Calculated properties

ordered Sn0.2Si0.8C (P3m1, no. 156)
functional: SCAN
volume: 11.4 Å³/atom

LaPdPb (P-6m2, no. 187)
functional: AM05
remark: doubtful
mean density of states in a window of roughly ±0.2 eV centred on EF: 0.442 states/eV per atom
average Fermi velocity: 4.776 10⁵ m/s